ordered ZrGe0.5Si0.5O4 (space group I-4, No. 82), tantalum substituting for zirconium (Ta(Zr)) (site 1 of 2), substitution level 1/4; MACE-MPA-0 (machine-learned potential); substitutional energy: 1.7 eV
SnCaF6 (space group R-3, No. 148), indium substituting for tin (In(Sn)), substitution level 1/4; rSCAN (remark: doubtful: it includes the strain energy of another functional's geometry); substitutional energy: 4.1 eV
Hf3ZrO8 (space group Amm2), Sc substituting for Hf (site 1 of 2), 1 in 6; DFT (r2SCAN) (remark: doubtful); substitutional energy: 3.0 eV
MnRb2S2 (space group Ibam, No. 72), gold substituting for manganese (Au(Mn)), substitution level 1/6; PW91 (remark: not the ground state; doubtful: it includes the strain energy of another functional's geometry); substitutional energy: 1.5 eV